Calculated properties

| formula | space group | functional | remark | energy of formation [eV/atom] | expt. |
|---|---|---|---|---|---|
| Mg2Si2P3As | C2, No. 5 | DFT-r2SCAN | - | -0.50 | - |
| Pt2RuNb | P4/mmm, No. 123 | r2SCAN+SOC | doubtful: it includes the strain energy of another functional's geometry | -0.58 | - |
| RbGaPH | P3m1 | DFT (LDA) | doubtful: it includes the strain energy of another functional's geometry | -0.43 | - |
| CsH2PO4 | Fdd2 | SevenNet-l3i5 (machine-learned potential) | - | -1.85 | CsH2PO4 (P21/m): formation enthalpy = -374 kcal/mol (298 K) |